Calculated properties

formula, case, functional, d_avg(Ti–Cl) [Å], mean bond length ⟨Ti–OH⟩ [Å], average Ti–OH₂ bond length [Å], number of H-bonds donated to outer-shell waters, number of H-bonds accepted by the solute from the outer waters
[TiCl2(OH)(H2O)3] (solvent: water), "octahedral, doublet", B3LYP-D4/C-PCM with 12 explicit outer waters, 2.486, 1.880, 2.139, 6, 5